Computed values

At the DFT (PBEsol) level, Ac2NOCl (I-4m2, #119) shows a cell volume per atom of 23 Å³/atom.
According to HSE06 hybrid DFT, CrB-type scandium monosilicide (ε_[010] = -1%, uniaxial) has a cell volume per atom of 18 Å³/atom.
According to r2SCAN meta-GGA, GaAl2N3 (P4/nmm, #129) ((110) biaxial strain, ε = -2.4%) has a cell volume per atom of 8 Å³/atom.
According to rVV10, SrO4Br2 (Ccce) has a cell volume per atom of 17 Å³/atom.